a (11-20)-oriented TiSi2C3 surface (#156) (6.3 Å thick film) was studied in DFT-PBEsol, where its ionisation energy equals 4.65 eV. Within PET-MAD-S 1.6 (machine-learned potential), Sb2Ga2STeSe4 (#8) (remark: doubtful: it includes the strain energy of another functional's geometry) is found to have a ΔH_mix relative to Sb2Ga2SSe5 (Cm) and Sb2Ga2STe5 (Cm) of 8.326 meV atom⁻¹. A neutral Sn vacancy defect (Vac_{Sn}) (site 3 of 3) in SiSn (#5) (30-atom supercell, Sn-rich conditions) was studied in DFT (r2SCAN), where its defect formation energy equals 2.26 eV. When Cs2SO3 (phase not stated) is measured, the formation enthalpy is -1134.7 kJ/mol, or -1.9601 eV/atom (single crystal, 298 K). Cs2SO3 (#164) was studied in r2SCAN+D3(BJ) (remark: doubtful: it includes the strain energy of another functional's geometry), where its E_f equals -1.93 eV atom⁻¹. Within DFT-PBEsol, Mg4ZnGa (#123) is found to have a K_0 of 45 GPa. Within HSE03, a neutral In vacancy defect (Vac_{In}) (site 1 of 3) in In5Sn2 (#12) (supercell of 28 atoms) is found to have a near-Fermi-level density of states (DOS, window half-width ≈ 0.4 eV) of 0.436 states/eV per atom. Within r2SCAN+SOC, FrLuS2 (P63/mmc) is found to have an electron effective mass m* of 0.45 m0. a (100)-oriented Sr3Cu2Ga7 surface (#12) (13.7 Å thick film) was studied in DFT-PBEsol (remark: doubtful), where its surface energy γ equals 0.82 J/m². Within DFT (LDA), S substituting for O (S_{O}) (next to 2 Cu) in YCuO3 (#57) (1 of 24 replaced) (remark: doubtful: it includes the strain energy of another functional's geometry) is found to have an energy of substitution of 2.30 eV. Within hybrid DFT (HSE06), a thin film exposing the (110) face of W2PtPd3 (thickness t ≈ 9 Å (ordered-cell indices)) is found to have a work function φ of 5.16 eV. Within DFT (r2SCAN), MoWPd4 (Pmmn) is found to have a calculated density of 13.12 g cm⁻³, a mean nearest-neighbour distance of 2.729 angstrom, a lattice constant a of 2.755 angstrom, a b lattice parameter of 3.940 angstrom, a cell parameter along the c axis of 16.45 angstrom and an avg. distance from Pd to its 12 NNs of 2.762 angstrom. A neutral O vacancy (3-fold site) in NaNiAsO4 (P-1) (42-atom cell) was studied in r2SCAN+rVV10, where its net spin magnetization integrated over the cell equals 12 Bohr magnetons and its largest atomic spin magnetic moment equals 1.683 Bohr magnetons. Within PET-OMat-S (machine-learned potential), a neutral Ta vacancy (site 1 of 5) in HfTa7C8 (P2/m) (32-atom cell, from the pure elements) is found to have a defect formation energy of 3.91 eV. Within PBEsol+DMFT, Ni2SnTe2 (#194) is found to have a highest long-lived on-site d-electron moment in the paramagnetic (PM) phase of 0.066 Bohr magnetons, an instantaneous d-shell moment (maximum over sites) of 0.978 Bohr magnetons and a quasiparticle mass renormalization of 1.190. Within PET-OMAD-S (machine-learned potential), RbLiZnSe2 (#119) is found to have a Voigt–Reuss–Hill shear modulus of 17.32 GPa, a VRH Young's modulus of 42.81 GPa, an elastic stiffness c11 of 65.71 GPa, an elastic stiffness c12 of 8.38 GPa, an elastic stiffness c13 of 14.71 GPa and an elastic stiffness c33 of 40.14 GPa. Within r2SCAN-L, Hf3S3Se2Te (#8) is found to have a computed minimum direct band gap of 0.514 eV. Within sX-LDA, a 2D form of W2Se3Te (#10) (N = 2 layers) is found to have a computed VBM–CBM gap of 1.30 eV. a (001)-oriented AuAsTe surface (#12) (13.1 Å thick film) was studied in r2SCAN+D3(BJ), where its work function φ equals 4.62 eV. In the lab, undoped ZnSiAs2 (chalcopyrite, I-42d) shows a band gap of 1.7 eV (298 K). Within DFT (r2SCAN), B substituting for Si (B_{Si}) in chalcopyrite ZnSiAs2 (1 of 8 replaced) is found to have a computed maximum gap around the Fermi energy of 1.410 eV and a computed energy gap between occupied and unoccupied states of 0.000 eV. Within hybrid DFT (HSE06), a (100)-oriented ZrCo2P2 surface (#139) (3.7 Å thick film) is found to have a near-Fermi-level density of states (DOS, window half-width ≈ 0.2 eV) of 0.326 states/eV per atom, a spin polarisation near the Fermi level of 21.05 % and a largest atomic spin magnetic moment of 1.636 Bohr magnetons. PdNi5PtGe4 (#156) was studied in DFT (r2SCAN), where its near-Fermi-level density of states (DOS, window half-width ≈ 0.4 eV) equals 0.524 states/eV per atom. A neutral O vacancy defect (Vac_{O}) (site 1 of 3) in Ti4CO5 (#2) (supercell of 30 atoms) was studied in WC, where its near-Fermi-level density of states (DOS, window half-width ≈ 0.4 eV) equals 0.391 states/eV per atom. NiZrF6 (R-3) was studied in DFT-PBEsol, where its largest atomic spin magnetic moment equals 1.682 Bohr magnetons. a (100)-oriented FrGaS2 surface (#15) (10.3 Å thick film) was studied in TASK, where its electron affinity (EA) equals 1.07 eV. Nb substituting for Ti (next to 8 Rh and 4 Ti) in Ti3IrRh2 (P4/mmm) (1 in 12) was studied in DFT (r2SCAN), where its energy of substitution equals 0.77 eV. Within DFT (LDA), H substituting for O (H_{O}) (3-fold site) in ZnWO4 (#13) (1 of 16 replaced) is found to have a computed maximum gap around the Fermi energy of 2.884 eV and a computed energy gap between occupied and unoccupied states of 0.000 eV. Within hybrid DFT (HSE06), a (10-10)-oriented Mg2Ni3As surface (#194) (4.3 Å thick film) is found to have a work function φ of 3.86 eV. a (100)-oriented V5Au surface (#65) (6.5 Å thick film) was studied in WC (remark: doubtful: it includes the strain energy of another functional's geometry), where its surface energy γ equals 2.78 J/m². The (010) surface of HfTi2CrC4 (C2/m) (4.6 Å film) was studied in DFT-PBEsol, where its surface energy γ equals 3.41 J/m². Cd substituting for Cu (Cd_{Cu}) in CuCrO2 (#63) (1 of 8 replaced) was studied in hybrid DFT (HSE06) (remark: doubtful: it includes the strain energy of another functional's geometry), where its energy of substitution equals 1.95 eV. As substituting for Sb (As_{Sb}) (site 2 of 2) in GeSbF5 (#1) (1 of 4 replaced) was studied in HSE06+D3(BJ), where its computed maximum gap around the Fermi energy equals 5.646 eV and its computed energy gap between occupied and unoccupied states equals 5.646 eV. Within hybrid DFT (HSE06), As substituting for P (As_{P}) in GaPO2S2 (#1) (1 of 6 replaced) is found to have a computed maximum gap around the Fermi energy of 3.879 eV and a computed energy gap between occupied and unoccupied states of 3.879 eV.